Formula  System  Theory  Remark  Lower limit of log10 r_uptake(Ru(0001)) − log10 r_uptake(SiO2) at 150 °C  Lower limit of log10 r_uptake(Ru(0001)) − log10 r_uptake(SiO2) at 250 °C  Lower limit of log10 r_uptake(Ru(0001)) − log10 r_uptake(SiO2) at 350 °C  Upper end of the range of log10(rate on Ru(0001) / rate on SiO2) for uptake at 150 °C  Upper end of the range of log10(rate on Ru(0001) / rate on SiO2) for uptake at 250 °C  Upper end of the range of log10(rate on Ru(0001) / rate on SiO2) for uptake at 350 °C
clean Ru(0001) surface versus an a-SiO2 surface with 4.1 OH groups per nm²  initial uptake of tricarbonyl(1,3-cyclohexadiene)ruthenium after the inhibitor aniline (100 Pa; a layer with a one-molecule gap in each cell wherever it stays), precursor partial pressure 10 Pa  transition-state theory on optB88-vdW//r2SCAN+rVV10 (no better than guessing on published processes)  r2SCAN+rVV10 missed its lab check on sticking probabilities; first steps on ideal surfaces, not a film's selectivity; one patch of a glass that a learned potential made; the limits are for a further step that takes 1 s or no time; the slab has a lower form; this approach missed its lab check on selectivity; uptake on Ru(0001) may be too high; uptake on SiO2 may be too low  1.5  2.3  2.8  10.0  10.7  9.7